As1 Cu1 N2 (space group I$\bar{4}$2d, #122), on the lattice of CuPN2
functional: DFT (PBEsol)
electron band mass: 0.21 mₑ

Li1 Lu1 S1 Se1 (space group C2/m, #12)
functional: DFT (r2SCAN)
electron band mass: 0.63 mₑ

Cl1 H1 S1 Ti1 (space group R3m, #160)
functional: TASK
electron band mass: 2.17 mₑ

Ag1 Li1 P2 Sr2 (space group Pmm2, #25)
functional: HISS+SOC
remark: doubtful
electron band mass: 0.67 mₑ

Ca8 F8 Se1 Te3 (space group C2/m, #12)
functional: DFT (PBEsol)
remark: doubtful
electron band mass: 1.24 mₑ

Cs2 In1 Sb1 (space group P2$_{1}$/m, #11), -1% uniaxial strain along [010]
functional: AM05
remark: doubtful
electron band mass: 0.58 mₑ

Br2 Ga1 I1 (space group C2/m, #12), at 2 GPa
functional: rev-vdW-DF2
electron band mass: 0.40 mₑ

Mg2 O6 Sb1 Y1 (space group R3, #146), +2.4% shear strain between [0001] and [1-100]
functional: DFT (PBEsol)
electron band mass: 0.43 mₑ

As1 Au1 O6 Sr2 (space group C2/m, #12), +1.5% biaxial strain in the (010) plane, other dimensions held
functional: LMBJ
electron band mass: 2.70 mₑ

Al1 Ba1 Ir1 Zr1 (space group F$\bar{4}$3m, #216)
functional: mTASK
remark: doubtful: the gap is so narrow that the bands may be inverted
electron band mass: 0.22 mₑ

Ag1 Li2 P1 Se4 (space group I$\bar{4}$2m, #121)
functional: vdW-DF3-opt1
remark: doubtful
electron band mass: 0.21 mₑ

Cd6 Pb1 S2 Te8 Zn3 (space group P1, #1)
functional: DFT (r2SCAN)
electron band mass: 0.15 mₑ

Mg2 O4 Si1 (space group P$\bar{3}$m1, #164), -2.4% biaxial strain in the (0001) plane
functional: PBEsol+D3(BJ)
electron band mass: 0.41 mₑ

alpha-N (space group Pa$\bar{3}$, #205), at 1 GPa
functional: rev-vdW-DF2
remark: doubtful: the pseudopotential, basis or grid may have caused an error
electron band mass: 1.51 mₑ

C3H9ClSi (space group P21/m), at 1.5 GPa
functional: r2SCAN+rVV10
remark: doubtful
electron band mass: 1.03 mₑ

O8 P2 Sr1 Ti1 (space group P$\bar{3}$m1, #164)
functional: DFT (PBEsol)
electron band mass: 1.01 mₑ

Ag1 C1 N1 O1 (space group R3m, #160)
functional: DFT (LDA)
electron band mass: 0.66 mₑ

pseudobrookite-type Al$_{2}$TiO$_{5}$, +2% uniaxial strain along [001], other dimensions held
functional: DFT (PBEsol)
electron band mass: 2.33 mₑ

Bi1 Ga1 O6 Zn2 (space group R3, #146)
functional: DFT (PBEsol)
remark: doubtful: the gap is so narrow that the bands may be inverted
electron band mass: 0.16 mₑ

Cd1 Mg1 Se4 Ti1 (space group I$\bar{4}$, #82)
functional: DFT (PBEsol)
electron band mass: 0.59 mₑ

hexagonal GeO$_{2}$, +1.5% uniaxial strain along [1-100]
functional: GLLB-SC
electron band mass: 0.48 mₑ

Cd6 Hg1 S7 (space group R3m, #160)
functional: DFT (r2SCAN)
electron band mass: 0.13 mₑ

K1 Li1 Nb2 S6 (space group R3, #146), +3% biaxial strain in the (10-10) plane, other dimensions held
functional: DFT (PBEsol)
remark: doubtful
electron band mass: 1.12 mₑ

Rb3NbO4 (space group I-42m), +4.5% biaxial strain in the (100) plane
functional: vdW-DF-C09
electron band mass: 0.57 mₑ

C$_{4}$H$_{11}$NO$_{2}$S (space group Pmn2$_{1}$, #31), +1.12% shear strain between [100] and [001]
functional: rVV10
electron band mass: 0.98 mₑ

rhombohedral BN, +4.5% shear strain between [1-100] and [11-20]
functional: GFN1-xTB (tight binding)
remark: doubtful
electron band mass: 1.09 mₑ

B2 Cd1 O4 (space group I4/m, #87), -3.6% uniaxial strain along [001], other dimensions held
functional: rev-vdW-DF2
electron band mass: 0.63 mₑ

La1 Na1 O6 Sn2 (space group P4/mmm, #123)
functional: DFT (r2SCAN)
electron band mass: 0.25 mₑ

ordered GeS$_{0.25}$Se$_{0.75}$ (space group Pm, #6), +1% uniaxial strain along [010]
functional: r2SCAN+rVV10
electron band mass: 0.26 mₑ

Ge1 Li2 Te3 (space group P1, #1)
functional: HSE12
electron band mass: 0.50 mₑ

Al1 As3 B1 Ga1 (space group Cm, #8)
functional: MS0
remark: doubtful
electron band mass: 0.29 mₑ

CH$_{4}$N$_{2}$O (space group P2$_{1}$2$_{1}$2, #18), at 1 GPa
functional: HSE06+D3(BJ)
remark: doubtful: it relaxed to a cell whose proportions differ from the given one's by over 8%
electron band mass: 1.01 mₑ